DFT results

At the r2SCAN+rVV10 level, Sr2Ca2SbAsO [I4mm] shows a volume of 25.9 Å³ per atom.
According to r2SCAN, TaCrP [Pnma] has a site moments (Ta) of -0.05 μB and a site moments (Cr) of 1.69 μB.
At the HSE06 level, Na2TlCaF8 [Pmmm] shows a calculated band gap of 0.00 eV.
According to r2SCAN, La9Sn3N2 [P-3m1] has a net moment of 0.22 μB per atom.
At the r2SCAN level, YMg2Pt [Cmcm] shows an elastic constant (C11) of 103 GPa, an elastic constant (C12) of 64.7 GPa, an elastic constant (C13) of 57.6 GPa, an elastic constant (C22) of 121 GPa, an elastic constant (C23) of 44.2 GPa and an elastic constant (C33) of 101 GPa.
According to r2SCAN, rhombohedral BaCN2 has a hole mass (in the ab plane) of 3.7 m_e and a hole mass (along c) of 1.4 m_e.
According to r2SCAN, Ca5Rh2Sn [I4/mcm] has a volume of 27.2 Å³ per atom.
According to r2SCAN, LaRuAs2 [I4/mmm] (remark: metallic, and in good metals electrons carry most of the heat) has a bulk over shear modulus of 1.73, a longitudinal sound speed of 4.80 km/s, a transverse sound speed of 2.74 km/s, a mean sound speed of 3.05 km/s, a Debye temperature of 326 K and a minimum lattice thermal conductivity of 0.74 W/(m K).
According to r2SCAN, NaLi2AsO4 [Pmn21] has a quadrupole coupling size (Li) of 0.072 MHz, a highest NQR line (Li) of 0.040 MHz, a field gradient Vzz (As) of 0.78 ×10²¹ V/m², a field gradient's asymmetry (As) of 0.21, a quadrupole coupling size (As) of 5.86 MHz and a highest NQR line (As) of 2.95 MHz.
According to r2SCAN, Li3GaSiO5 [Pna21] has an energy of formation of -2.54 eV per atom.
At the HSE06 level, AgTeO3 [P21/m] shows a calculated least direct gap of 2.88 eV, a calculated band gap with spin-orbit coupling of 2.67 eV and a calculated least direct gap with spin-orbit coupling of 2.85 eV.
According to r2SCAN+U, CaCo(PO4)2 [C2/m] has a calculated band gap of 0.00 eV.